At the SCAN+rVV10 level, NbPt (No. 38) (+0.5% uniaxial strain along [001]) shows a V/N of 16.2 A^3/atom.